Computed values

oxygen vacancy (V_O) close to the interface between amorphous HfO2 and amorphous Al2O3, a-HfO2 side, 1.7 Å from interface 2, local coordination 1 Al + 2 Hf, Fermi level at the valence band maximum of a-HfO2, O2 molecule reference / r2SCAN (remark: one site in one model; includes a wider rearrangement of the stack; the carrier is trapped on other atoms nearby; not converged with the cell's size; not checked against measurements) / formation energy (charge +1): 2.74 eV
Al(Me-amd)I adsorbed on Al-terminated θ-CuAl2(001), Me-amd: N,N'-dimethylacetamidinate / RPBE//rev-vdW-DF2 (remark: the same calculation in rev-vdW-DF2 missed its lab check) / formation energy (against Al(s), CH4(g), NH3(g), HI(g) and H2(g)): 3.08 eV
Mo(NH2)(HF)F5(ads) on β-Mo2N(001) (Mo/N-term.) / rev-vdW-DF2 (remark: this method missed its lab check; some starts fell apart, so it may be short-lived) / formation energy (against Mo(s), HF(g), NH3(g) and H2(g)): -5.68 eV
PO(ads) on Rh(211) / optB88-vdW//rev-vdW-DF2 (remark: the same calculation in rev-vdW-DF2 missed its lab check) / formation energy (against H2O(g), PH3(g) and H2(g)): -2.64 eV
CH3NC(CH3)NCH adsorbed on the Al/Rh-terminated RhAl(110) surface / optB88-vdW//rev-vdW-DF2 (remark: the same calculation in rev-vdW-DF2 missed its lab check) / formation energy (against CH4(g), NH3(g) and H2(g)): 4.09 eV
substitutional N at the O site in amorphous InGaZnO4 quenched at 270 K/ps, O site, d(O–Ga) = 1.90, 2.04 Å and d(O–In) = 2.12, 2.30 Å in the defect-free cell, EF = E_CBM, chemical potentials from ½N2 and ½O2 / DD-PBE0 (remark: a learned potential made the glass; not checked against measurements, and a related check on crystals missed; a single hole may be bound too weakly; one site in one model) / formation energy (charge 0): 4.94 eV
CHCH2CH2C(ads) on Ir(211) / RPBE//rev-vdW-DF2 (remark: the same calculation in rev-vdW-DF2 missed its lab check) / formation energy (against CH4(g) and H2(g)): 3.79 eV
cyclo-C(CH3)CH2CH2CH2CHCH adsorbed on Mo(110) / RPBE//rev-vdW-DF2 (remark: the same calculation in rev-vdW-DF2 missed its lab check) / formation energy (against CH4(g) and H2(g)): 7.05 eV
Ti(HBr)NBr adsorbed on the N/Ti-terminated TiN(100) surface / RPBE//rev-vdW-DF2 (remark: the same calculation in rev-vdW-DF2 missed its lab check) / formation energy (against Ti(s), HBr(g), NH3(g) and H2(g)): -1.24 eV
N_O in amorphous In-Ga-Zn-O (In:Ga:Zn = 3:1:2), on the oxygen site formerly bound to gallium at 1.85 Å, zinc at 2.02 and 2.05 Å and indium at 2.11 Å, Fermi energy at the conduction band edge, with respect to ½N2 and ½O2 / r2SCAN (remark: a learned potential made the glass; not checked against measurements, and a related check on crystals missed; one site in one model) / formation energy (charge -1): 4.36 eV
Al(CH3CH(CH3)O)I adsorbed on Al-terminated γ-TiAl(110) / RPBE//rev-vdW-DF2 (remark: the same calculation in rev-vdW-DF2 missed its lab check) / formation energy (against Al(s), CH4(g), H2O(g), HI(g) and H2(g)): -0.20 eV
Ru(cyclo[CH2CHCHCHCHCH]) on the Ru(10-11) surface / optB88-vdW//rev-vdW-DF2 (remark: the same calculation in rev-vdW-DF2 missed its lab check) / formation energy (against Ru(s), CH4(g) and H2(g)): 4.89 eV
Al(CH3)3Cl adsorbed on Co(0001) / optB88-vdW//rev-vdW-DF2 (remark: the same calculation in rev-vdW-DF2 missed its lab check; a bond is so stretched that an adsorbate may be little more than its pieces; some starts fell apart, so it may be short-lived) / formation energy (against Al(s), CH4(g), HCl(g) and H2(g)): -0.83 eV
Al(CH3CH(CH2)CH3)Cl adsorbed on Al-terminated RuAl(100) / rev-vdW-DF2 (remark: this method missed its lab check) / formation energy (against Al(s), CH4(g), HCl(g) and H2(g)): 0.46 eV
interstitial O in amorphous In-Ga oxide (In:Ga = 1:2), at a site where it rests at charge 0 as a peroxide ion, with O bonded to Ga at 1.93 Å, In at 2.58 Å, and O bonded to In at 2.09 Å, In at 2.22 Å, Fermi level at the conduction band minimum, against ½O2 / HSE06 (remark: a learned potential made the glass; not checked against measurements, and a related check on crystals missed; a single hole may be bound too weakly; one site in one model) / formation energy (charge -1): 0.28 eV
interstitial H near the orthorhombic HfO2(100)/amorphous SiO2 interface, 0.8 Å into the amorphous SiO2 from interface 2, bonded to 1 O at charge +1, bonded to 2 Hf at charge -1, Fermi level at the VBM of orthorhombic HfO2, against H2 molecules / HSE06 (remark: one site in one model; the H stays a proton, with its electrons on the stack's own atoms; not checked against measurements) / formation energy (charge 0): 2.28 eV